DFT results

Within harmonic transition-state theory on rev-vdW-DF2, the loss of one O atom from adsorbed HCOOH to the Mo(110) surface, leaving CHOH* and O*, at a chlorine precoverage of 8.9 atoms per nm² (lateral cell area: 1.12 nm²) (remark: this method missed its lab check on clean surfaces' barriers; the layer rearranges into a higher form than its reference, and a lower one may exist; any barrier to entering the layer is left out) is found to have a log₁₀ of the reaction probability per gas-surface collision at 300 °C, without blocking by the layer of -7.5.
Within HSE06 ΔSCF on r2SCAN+rVV10 geometries, a surface Si atom (bonded to 3 Si, and to N of the adsorbate; 0.5 Å below the adsorbate-free surface's top heavy atom) beside intact adsorbed benzotriazole on bare Si(100), with buckled dimers (p(2×2)) (coverage 0.85 per nm²) (remark: its lab check passed, but had no case like this) is found to have a Si 2p3/2 core ionization energy (relative to the vacuum level of the surface with no adsorbate, calibrated using one experimental peak) of 105.24 eV and a Si 2p3/2 CLS relative to the substrate component of 0.95 eV.
Within optB88-vdW//rev-vdW-DF2, SiH3SiH2(ads) → SiH3(ads) + SiH2(ads) on PtSi(011) with Si termination, axes b < a < c (remark: the same calculation in rev-vdW-DF2 missed its lab check) is found to have a reaction barrier measured from the adsorbed reactant of 0.82 eV.
Within LAK on r2SCAN geometries, an O atom (bonded to 2 In and 1 Ga; 3.06 Å from the defect) at an O vacancy holding one H (charge -1; as H on metal; the missing O was bonded to 1 In, 2 Ga and 1 Zn; nearest metals Ga at 1.9 Å, Ga at 2.2 Å, In at 2.3 Å, Ga at 2.9 Å and Zn at 3.0 Å) in a-InGaZnO4 at a low density of 4.75 g/cm³ (remark: such values missed their lab check; a learned potential made the glass; metals trap two of the electrons, and in HSE06 such forms are almost never as stable as charge +1) is found to have a ¹⁷O C_Q of 5.70 MHz.
Within PBEsol (partly with r2SCAN force constants) + T-matrix and Boltzmann transport, interstitial Na in 3C-SiC in F-43m (charge +1, no free-carrier scattering, 1e20 defects/cm³) (remark: the same calculation in r2SCAN missed its lab check on dopants that give free carriers; the defect's scattering is probably a little low; may not be converged in the phonon mesh) is found to have a lattice thermal conductivity at 300 K with defect scattering from force-constant changes only (defect mass neglected) of 289 W/(m·K).
Within RPBE-D3//r2SCAN+rVV10, clean MgO(100) with adsorbed PH3 (molecularly adsorbed at 0.71 per nm²) (remark: not checked against measurements) is found to have an adsorbate binding energy E_b (more negative = stronger binding) of -0.37 eV.
gaseous La(iPrCp)⁻ (doublet, anion of: (isopropylcyclopentadienyl)lanthanum) was studied in B2GP-PLYP-D3(BJ)//ωB97X-D3(BJ) (remark: spin-contaminated), where its ΔE_elec (quartet − doublet) equals 0.50 eV.
gaseous Zr(SiCl3)Cl3⁺ (doublet, rearranged, cation of: trichloro(trichlorosilyl)zirconium) was studied in ωB97X-D3(BJ), where its ZPE correction equals 0.285 eV, its lowest harmonic vibrational frequency equals 14 1/cm and its highest ν_harm equals 713 1/cm.
the gas-phase dissociative ionization e⁻ + Ni(MeCp)2 → Ni(MeCp)⁺ + MeCp + 2 e⁻ was studied in B2GP-PLYP-D3(BJ)//ωB97X-D3(BJ) (remark: not checked against measurements; a ground state's spin is unsure), where its thermodynamic threshold energy at 0 K equals 10.25 eV.
Within ωB97M-V//ωB97X-D3(BJ), the gas-phase dissociation SiHClBr2 → SiHBr2 + Cl (remark: not checked against measurements) is found to have a dissociation energy at 0 K of 4.68 eV.
Within ωB97M-V without VV10//ωB97X-D3(BJ), gaseous SbH2(SiH3) (name: dihydrido(silyl)antimony) is found to have a magnitude of the dipole moment of 0.14 D.
Ir(C2H4)2Cp adsorbed on Al/Ir-terminated IrAl(110) was studied in detailed balance with unit sticking on optB88-vdW//rev-vdW-DF2 (remark: the same calculation in rev-vdW-DF2 missed its lab check on binding energies), where its desorption rate constant at 200 °C, log10(k/s⁻¹) equals 10.5, its desorption rate constant at 300 °C, log10(k/s⁻¹) equals 11.7 and its desorption rate constant at 400 °C, log10(k/s⁻¹) equals 12.4.